Formula & Symmetry & Case & Functional & Result & experiment \\
\hline
AcCu$_9$Li$_2$ & P4/mbm, tetragonal & - & r²SCAN & mass density 7.75 g cm⁻³; formation energy ΔE$_{cp}$ relative to the most competing phases -11 meV/atom; energy of cohesion 3.57 eV per atom; Fermi-level density of states 0.32 per eV per atom & - \\
Sr3Ga2O6 & I4/mmm & - & r²SCAN & mass density 5.52 g cm⁻³; formation energy ΔE$_{cp}$ relative to the most competing phases 15 meV/atom; energy of cohesion 5.18 eV per atom & - \\
IScTe & Pmmn, orthorhombic & - & rev-vdW-DF2 & mass density 4.99 g cm⁻³; formation energy ΔE$_{cp}$ relative to the most competing phases 7 meV/atom & - \\
In$_2$Pt$_2$Zn & P-3m1, trigonal & - & r²SCAN & mass density 12.25 g cm⁻³; formation energy ΔE$_{cp}$ relative to the most competing phases 30 meV/atom; energy of cohesion 4.11 eV per atom; Fermi-level density of states 0.28 per eV per atom & - \\
Al$_{18}$C$_{17}$Cr$_{18}$V$_{18}$ & P-3m1, trigonal & NM calculation & r²SCAN & mass density 5.20 g cm⁻³; energy of cohesion 5.11 eV per atom; Fermi-level density of states 0.617 per eV per atom & - \\
beta-AlB$_4$Lu & - & - & r²SCAN+rVV10 & mass density 6.98 g cm⁻³; formation energy ΔE$_{cp}$ relative to the most competing phases -38 meV/atom; energy of cohesion 6.14 eV per atom; Fermi-level density of states 0.11 per eV per atom & - \\
B$_3$BaLiS$_6$ & Cc, monoclinic & - & r²SCAN & mass density 2.47 g cm⁻³; formation energy ΔE$_{cp}$ relative to the most competing phases 0 meV/atom; energy of cohesion 4.70 eV per atom & - \\
AsInPd$_5$ & P4/mmm, tetragonal & - & GGA-PBEsol & mass density 10.83 g cm⁻³; formation energy ΔE$_{cp}$ relative to the most competing phases -37 meV/atom; Fermi-level density of states 0.14 per eV per atom & - \\
Ca$_5$P$_{12}$Ru$_{19}$ & P-62m, hexagonal & - & r²SCAN & mass density 7.75 g cm⁻³; formation energy ΔE$_{cp}$ relative to the most competing phases 23 meV/atom; energy of cohesion 5.52 eV per atom; Fermi-level density of states 0.67 per eV per atom & - \\
AuO$_3$Se & P-1, triclinic & - & r²SCAN+D4 & mass density 6.91 g cm⁻³; formation energy ΔE$_{cp}$ relative to the most competing phases 27 meV/atom & - \\
HfMoNb$_2$ & Immm, orthorhombic & - & r²SCAN & mass density 10.48 g cm⁻³; formation energy ΔE$_{cp}$ relative to the most competing phases 20 meV/atom; energy of cohesion 6.27 eV per atom; Fermi-level density of states 1.02 per eV per atom & - \\
ScNbC2 & R-3m & - & r²SCAN & mass density 5.71 g cm⁻³; formation energy ΔE$_{cp}$ relative to the most competing phases -39 meV/atom; energy of cohesion 7.16 eV per atom; Fermi-level density of states 0.13 per eV per atom & - \\
hexagonal LiZnSb & P63mc & - & r²SCAN & mass density 5.31 g cm⁻³; formation energy ΔE$_{cp}$ relative to the most competing phases -45 meV/atom; energy of cohesion 2.32 eV per atom & density 5.222 g/cm³ (GaGeLi type) \\
Cd$_5$STe$_4$ & R3m, rhombohedral & - & r²SCAN & mass density 5.53 g cm⁻³; formation energy ΔE$_{cp}$ relative to the most competing phases 32 meV/atom; energy of cohesion 2.32 eV per atom & - \\
LaO$_6$SbSn & P312, trigonal & - & r²SCAN & mass density 6.13 g cm⁻³; formation energy ΔE$_{cp}$ relative to the most competing phases -8 meV/atom; energy of cohesion 5.33 eV per atom & - \\
As$_2$Mo$_2$O$_{12}$Sr & P2$_1$/c, monoclinic & - & r²SCAN & mass density 4.33 g cm⁻³; formation energy ΔE$_{cp}$ relative to the most competing phases 23 meV/atom; energy of cohesion 5.09 eV per atom & - \\